TiVO4 (P-421m), (100) surface, 9.1 Å film by r2SCAN meta-GGA -> largest spin moment on one atom 1.167 μB
alpha-GaF3, neutral Ga-site vacancy (V_Ga), cell size N_atoms = 32 by DFT (PBE) -> largest spin moment on one atom 0.485 μB
V2MnK2O7 (#113) by DFT-LDA -> largest spin moment on one atom 4.473 μB
HfTiNbVO8 (Pm) by DFT-LDA -> largest spin moment on one atom 1.520 μB